DFT results

Formula & Symmetry & System & Theory & Remark & Result \\
\hline
α-SnO & P4/nmm & dilute W solute & r2SCAN+rVV10 & it replaces Sn & E$_{sol}$ at the solubility limit 3.76 eV; volume change -8.6 Å³ per solute atom; impurity magnetic moment 0.5 μB; strongest solute–vacancy binding energy among neighboring sites 2.16 eV \\
CaAuIn$_2$ & Cmcm & dilute Zn solute & DFT-r2SCAN & it replaces In & E$_{sol}$ at the solubility limit 0.17 eV; volume change -6.8 Å³ per solute atom \\
Sc$_5$Ge$_4$ & Pnma & dilute Hf solute & DFT-r2SCAN & it replaces Sc & E$_{sol}$ at the solubility limit -0.03 eV; volume change 0.4 Å³ per solute atom \\
V3Au2 & I4/mmm & dilute Al solute & DFT-r2SCAN & it replaces V & E$_{sol}$ at the solubility limit 0.23 eV; volume change 4.3 Å³ per solute atom \\
Sr2IrO4 & I41/acd & dilute La solute & DFT-r2SCAN & it replaces Sr & E$_{sol}$ at the solubility limit 0.38 eV; volume change 2.1 Å³ per solute atom \\
MgZr$_5$N$_6$ & C2/m & dilute La solute & DFT-r2SCAN & it replaces Mg & E$_{sol}$ at the solubility limit 1.39 eV; volume change 14.4 Å³ per solute atom \\
alpha-yttrium dicarbide & - & dilute P solute & DFT-r2SCAN & it replaces C & E$_{sol}$ at the solubility limit 3.28 eV; volume change 9.6 Å³ per solute atom; strongest solute–vacancy binding energy among neighboring sites 3.38 eV \\
IrO$_2$ (iridium oxide) & P4$_2$/mnm & dilute boron substitutional on oxygen & DFT-r2SCAN & - & E$_{sol}$ at the solubility limit 6.23 eV; volume change 4.6 Å³ per solute atom \\
LaRh2Ge2 & I4/mmm & dilute As solute & DFT-r2SCAN & it replaces Ge & E$_{sol}$ at the solubility limit 0.62 eV; volume change -0.7 Å³ per solute atom \\
L12 FeNi$_3$ & - & dilute Y solute & DFT-r2SCAN & it replaces Fe & E$_{sol}$ at the solubility limit 1.86 eV; volume change 12.5 Å³ per solute atom \\
ThSi2-type yttrium disilicide & I4$_1$/amd & dilute Sc solute & DFT-r2SCAN & it replaces Y & E$_{sol}$ at the solubility limit 0.54 eV; volume change -5.6 Å³ per solute atom \\
Ni$_2$Ta$_9$S$_6$ & P$\bar{6}$2m & dilute Mn solute & DFT-r2SCAN & it replaces Ni & E$_{sol}$ at the solubility limit 0.46 eV; volume change 1.6 Å³ per solute atom \\
Ni2In-type MnPtGa & - & dilute Te solute & DFT-r2SCAN & it replaces Ga & E$_{sol}$ at the solubility limit 2.18 eV; volume change 11.5 Å³ per solute atom \\
Mg2Cu3Si & P63/mmc & dilute B solute on Si's site & DFT-r2SCAN & - & E$_{sol}$ at the solubility limit 1.03 eV; volume change -8.7 Å³ per solute atom \\
Ni$_2$HfSb & P6$_3$/mmc & dilute Al solute & DFT-r2SCAN & it replaces Sb & E$_{sol}$ at the solubility limit 0.46 eV; volume change -5.1 Å³ per solute atom \\
orthorhombic PtSi & Pnma & dilute Ba solute & DFT-r2SCAN & it replaces Si & E$_{sol}$ at the solubility limit 5.23 eV; volume change 23.1 Å³ per solute atom \\
CoFe2Se4 & C2/m & dilute In solute & DFT-r2SCAN & it replaces Fe & E$_{sol}$ at the solubility limit 0.92 eV; volume change 12.6 Å³ per solute atom \\
L12 Ni$_3$Ge & Pm$\bar{3}$m & dilute As solute & DFT-r2SCAN & it replaces Ge & E$_{sol}$ at the solubility limit 0.16 eV; volume change 0.4 Å³ per solute atom \\
L10 CoPt & - & dilute Ni solute & DFT-r2SCAN & it replaces Co & E$_{sol}$ at the solubility limit -0.06 eV; volume change 0.9 Å³ per solute atom; impurity magnetic moment 1.0 μB \\
CaLa$_2$Mg$_3$ & P4/mmm & dilute Sn solute & DFT-r2SCAN & it replaces Mg & E$_{sol}$ at the solubility limit 0.46 eV; volume change -7.1 Å³ per solute atom \\
V3Ni & Pm-3n & dilute Rh solute & DFT-r2SCAN & it replaces Ni & E$_{sol}$ at the solubility limit 0.14 eV; volume change 3.7 Å³ per solute atom \\
rock-salt hafnium nitride & Fm$\bar{3}$m & dilute As solute & DFT-r2SCAN & it replaces N & E$_{sol}$ at the solubility limit 3.80 eV; volume change 15.6 Å³ per solute atom \\
Pd$_8$Te & I4/mmm & dilute Rh solute & DFT-r2SCAN & it replaces Te & E$_{sol}$ at the solubility limit 0.27 eV; volume change -6.7 Å³ per solute atom; impurity magnetic moment 1.3 μB \\
CsCl-type ruthenium monosilicide & - & dilute Ti solute & DFT-r2SCAN & it replaces Si & E$_{sol}$ at the solubility limit 0.19 eV; volume change 3.3 Å³ per solute atom \\